TaNb₅C₃N₃ (space group #157), 1/1 superlattice by LDA -> electronic density of states near the Fermi level (within about 0.4 eV) 0.405 states/eV per atom
vanadium ditelluride, freestanding sheet, bilayer, parallel stacking, Te over Te by rev-vdW-DF2 (remark: doubtful: the gap is so narrow that the bands may be crossed or inverted) -> calculated band gap E_g 0.05 eV
tungsten disulfide, freestanding sheet, bilayer, one layer rotated by 180°, S at the hollow site by LDA -> ionization energy 5.52 eV
CoAgCu₂ (space group #139) by PBEsol (remark: not the ground state) -> formation energy per atom 0.30 eV per atom